First-principles data

Mg-doped layered hexagonal ZnO (50% of cation sites, layers held flat), wz (0001) in-plane lattice, ε_∥ = +3%, 1 SQS, Zn24Mg24O48 | r2SCAN+rVV10 | effective coordination number of Zn: 4.1 | mean bond length of Zn: 1.977 Å | effective coordination number of Mg: 4.4 | mean bond length of Mg: 1.984 Å | effective coordination number of O: 4.3 | mean bond length of O: 1.981 Å